NdFeSi (P4/nmm): theory against experiment

Net moment: calculated: DFT-PBE 1.112 μB/atom | experiment: 0.467 μB (saturation moment per atom, PbFCl type)
Lattice constant a: calculated: DFT-PBE 4.068 Å | experiment: 4.057 Å (PbFCl type)
Lattice constant c: calculated: DFT-PBE 6.856 Å | experiment: 6.893 Å (PbFCl type)